Computed values

AlP (F-43m) with Se on 1.56% of the P sites (3.8×10²⁰ cm⁻³), periodic array of neutral dopants, at the undoped r2SCAN lattice, no spin-orbit coupling by LAK on r²SCAN geometries (remark: the same calculation in HSE06 missed its lab check) → optical effective mass of the undoped host in the rigid-band approximation at the same electron concentration 0.419 m_e, unscreened free-carrier plasma energy from rigid filling of the undoped host's conduction bands to the same electron concentration 1.12 eV
SrTiO₃ in the cubic Pm-3m structure with 6.25% of the Sr atoms replaced by Ce (1.0×10²¹ cm⁻³), periodic array of neutral dopants, at the undoped r2SCAN lattice, no spin-orbit coupling by LAK on r²SCAN geometries (remark: the same calculation in HSE06 missed its lab check; forms that distort the whole host were lower) → optical effective mass of the undoped host in the rigid-band approximation at the same electron concentration 0.769 m_e, unscreened free-carrier plasma energy from rigid filling of the undoped host's conduction bands to the same electron concentration 1.37 eV
AlP (F-43m) with C on 3.12% of the P sites (7.6×10²⁰ cm⁻³), periodic array of neutral dopants, at the undoped r2SCAN lattice, no spin-orbit coupling by HSE06 on r²SCAN geometries (remark: this method missed its lab check) → Drude effective mass for an equal density of holes in the rigid bands of the undoped host 0.616 m_e, unscreened plasma frequency ħω_p (rigid-band model of the undoped host, same hole density) 1.30 eV
Sb-substituted Si₃Ge (P-4m2, 0.521% of Si atoms replaced, dopant density 1.9×10²⁰ cm⁻³), ordered alloy, periodic array of neutral dopants, site beside 2 Si and 2 Ge, at the undoped r2SCAN lattice, site symmetry mm2, no spin-orbit coupling by TASK on r²SCAN geometries (remark: the same calculation in HSE06 missed its lab check; another form is close in energy, and other methods may prefer it; the sampled k-points may miss some valleys) → m*_e,opt of the undoped host at matched carrier density with jellium compensation 0.445 m_e, unscreened ħω_p (undoped host, same electron count, jellium background) 0.764 eV